First-principles data

- monoclinic CuBi3O6(110) surface (P2/m, #10), 12.6 Å thick film: HSEsol computed band-gap energy 1.43 eV
- Fe2Co3, (0001) film, ~8 Å thick ({111} of the parent cubic lattice), outermost Co replaced by Ni: HSE06 hybrid DFT computed band-gap energy 0.00 eV
- triclinic H6Cd2SeSBr6 (P1, #1): GW (G0W0 from r2SCAN) computed band-gap energy 4.57 eV
- orthorhombic CdGeN2 (cadmium germanium nitride) (Pna2_1, #33), (010) facet, 13.7 Å thick film: HSEsol+SOC computed band-gap energy 2.10 eV
- trigonal YAlSi2(10-11) surface (P-3m1, #164), 16.9 Å thick film: r2SCAN+SOC computed band-gap energy 0.00 eV
- monoclinic Hf3S3Se2Te (Cm, #8): vdW-DF2 computed band-gap energy 0.17 eV
- trigonal CsRhSe2(11-20) surface (P-3m1, #164), 11.6 Å thick film: HSE06 hybrid DFT computed band-gap energy 1.21 eV
- orthorhombic BaAu2P4(100) surface (Fddd, #70), 6.5 Å thick film: DFT (PBEsol) computed band-gap energy 0.00 eV
- tetragonal Y2PdGa(110) surface (P4/mmm, #123), 7.4 Å thick film: HSE06 hybrid DFT computed band-gap energy 0.00 eV
- Zr5In3, (110) film, film thickness ca. 8 Å, Miller indices {101} in the underlying tetragonal lattice, Ga substitution at the outermost In positions: HSE06 hybrid DFT computed band-gap energy 0.00 eV
- monoclinic FeCo6Ga3(010) surface (P2_1/m, #11), 6.0 Å thick film: HSE06 hybrid DFT computed band-gap energy 0.00 eV
- tetragonal yttrium sulfofluoride(100) surface, 20.5 Å thick film: HSE06 hybrid DFT computed band-gap energy 2.46 eV
- tetragonal Mg4Pd5Au (P4/mmm, #123): HISS computed band-gap energy 0.00 eV
- orthorhombic ordered InP0.4Sb0.6 (Imm2, #44): SCAN+rVV10 computed band-gap energy 0.00 eV
- hexagonal Sc6PtTe2(10-10) surface (P-62m, #189), 6.7 Å thick film: HSE06 hybrid DFT computed band-gap energy 0.00 eV
- Au9Sn (C2/m), (100) surface, 4.7 Å film: DFT (PBEsol) computed band-gap energy 0.00 eV
- orthorhombic TiCoP(010) surface (Pnma, #62), 5.3 Å thick film: HSE06 hybrid DFT computed band-gap energy 0.00 eV
- monoclinic SrZn3 (C2/m, #12): r2SCAN+rVV10 computed band-gap energy 0.00 eV
- CdAs2 (P21/c): HSE06 hybrid DFT computed band-gap energy 0.66 eV; vs experiment: CdAs2 (tetragonal, I4122): band gap = 1.0 eV
- hexagonal Zr2Ta3Ir(10-10) surface (P6_3/mmc, #194), 4.8 Å thick film: HSE06 hybrid DFT computed band-gap energy 0.00 eV
- rhombohedral Ru2PtAg(11-20) surface (R3m, #160), 8.1 Å thick film: HSE06 hybrid DFT computed band-gap energy 0.00 eV
- Ta8Pd, (100) film, approximately 10 Å thick, with Ti on the outermost Ta sites: DFT (PBEsol) computed band-gap energy 0.00 eV
- rhombohedral NaLi4NBr2 (R-3m, #166): r2SCAN meta-GGA computed band-gap energy 2.06 eV
- monoclinic RbTlS(110) surface (C2/m, #12), 8.4 Å thick film: HISS computed band-gap energy 1.89 eV
- CaAl2Si2-type BaMg2As2(11-20) surface, 6.7 Å thick film: HSE12s+SOC computed band-gap energy 1.21 eV
- rhombohedral Te2As2Se (R-3m, #166), sheet, N = 2 layers: HSE06+D3 computed band-gap energy 1.03 eV; vs experiment: bulk Te2As2Se (amorphous): optical gap = 0.83 eV (298 K, glass; edge at 15% transmission, 0.178 cm thick (absorption about 8 cm-1), optical transmission)
- cubic Sc2RuNi(110) surface (Fm-3m, #225), 6.7 Å thick film: HSE06 hybrid DFT computed band-gap energy 0.00 eV
- orthorhombic TiMoSi(001) surface (Pnma, #62), 8.0 Å thick film: vdW-DF2 computed band-gap energy 0.00 eV
- orthorhombic Ta6W5Co (Immm, #71): WC computed band-gap energy 0.00 eV
- tetragonal MgLaPdSi2(100) surface (I-4m2, #119), 8.3 Å thick film: DFT (PBEsol) computed band-gap energy 0.00 eV
- trigonal AlNbCN(11-20) surface (P3m1, #156), 8.1 Å thick film: HSE06 hybrid DFT computed band-gap energy 0.00 eV
- monoclinic B5As3Sb2(100) surface (C2, #5), 11.7 Å thick film: r2SCAN meta-GGA computed band-gap energy 0.37 eV